Calculated properties

[ωB97X-D3(BJ)] an intermediate of the gas-phase ligand exchange Cu(P(CH3)3)Cp + AlCl3 → Cu(P(CH3)3)Cl + AlCpCl2, singlet, with both the old and the new bonds: d(Cu–C) for the bond broken by the reaction = 2.24 Å, MBO(Cu–C) for the bond broken during the reaction = 0.73, d(Al–Cl) for the bond broken by the reaction = 2.18 Å, MBO(Al–Cl) for the bond broken during the reaction = 0.83, distance between the Cu and Cl atoms that become bonded in the reaction = 2.41 Å, Mayer bond order of the Cu–Cl bond formed in the reaction = 0.37